compound & space group & method & remark & result \\
\hline
LuBaO6Cl & P312 & r²SCAN+D4 & without LO-TO splitting & highest zone-center phonon 685 cm⁻¹ \\
Ga2Cu2SeSTe2 & C2 & HISS & - & volume 23.6 Å³ per atom \\